GGA-PBE run on ScNbGa (space group #139) finished: formation energy from the elements = -0.42 eV per atom
r²SCAN run on KYGeS4 (space group #4) finished: net magnetization = 0.00 Bohr magnetons per atom
GGA-PBE run on NiPd3Pt2Si3 (space group Amm2) finished: net magnetization = 0.00 Bohr magnetons per atom
r²SCAN run on Rb2NaCuF6 (space group Fm-3m) finished: largest atom-resolved magnetic moment = 1.22 Bohr magnetons, magnetic polarization J = 0.00 T, energy change from FM to the most stable non-FM ordering = -3 meV per magnetic atom
r²SCAN run on CoICl (space group #24) finished: calculated minimum direct band gap = 1.80 eV
DD-r²SCANH run on dipotassium trisulfide (space group #36) finished: DD-r²SCANH direct–fundamental gap difference Eg,dir − Eg = 0.06 eV
r²SCAN run on Y7Fe6Co16 (space group #225) finished: volume = 15.1 Å³/atom
PBEsol+DMFT at 600 K with a fixed double counting, paramagnetic run on LaCo (space group #166), double counting: fixed, kelvin: 600 finished: DMFT gap in the paramagnetic phase = 0.0 eV, m*/m_band (DMFT) = 1.5, electronic specific heat coefficient γ per formula unit from dynamical mean-field theory = 13.4 mJ/(mol K²), largest dynamically screened local magnetic moment along a single axis in the paramagnetic phase (DMFT) = 0.4 Bohr magnetons, highest DMFT-calculated instantaneous local moment along the quantization axis = 1.51 Bohr magnetons